First-principles data

single nickel adatom on tantalum (110) subjected to 3% in-plane biaxial compression | r2SCAN+rVV10 | closest Ta separation at the energetically most favourable adsorption site: 2.43 angstrom | height h at the preferred adsorption site, above the top atom of the clean surface: 1.76 angstrom | Bader partial charge at the energetically preferred site: -0.63 e | adatom local spin magnetic moment, magnitude, by Hirshfeld analysis at the energetically most favorable site: 0.00 Bohr magnetons